Simulation summary

Calculations on a Fe interstitial defect (Fe_i) in InGaZnO4 (indium gallium zinc oxide) (space group P2/m) (ordered cations, minimum-energy point on the diffusion path) with DFT-HSE06 (remark: the supercell may bias an open shell's anisotropy; not checked against measurements) yield a lowest principal value of the elastic dipole (positive if it expands the crystal) (charge +3, Fermi level at the valence band top) of 7.9 eV, a middle principal value of the elastic dipole (positive if it expands the crystal) (charge +3, Fermi level at the valence band top) of 16.6 eV and a highest principal value of the elastic dipole (positive if it expands the crystal) (charge +3, Fermi level at the valence band top) of 40.4 eV.